DFT results

- hexagonal yttrium orthoscandate [P63/mmc, no. 194], -1.5% biaxial strain parallel to (0001): PBE (remark: doubtful) harmonic mean of the directional hole effective masses 1.421 m_0
- In2Ga2Al3As7 [I-4m2], on the lattice of In2Ga2Al3P7: PBEsol harmonic mean of the directional hole effective masses 0.182 m_0
- monoclinic Ge3Si3N8 [Pm, no. 6], +1.5% biaxial strain parallel to (100): PBEsol harmonic mean of the directional hole effective masses 1.146 m_0, elastic strain energy 6.058 meV per atom, average in-plane normal stress (+ tensile, − compressive) 5.655 GPa
- Mo4Se3Te5 [Pm], -2% biaxial strain in the (001) plane: LDA (remark: doubtful) harmonic mean of the directional hole effective masses 1.603 m_0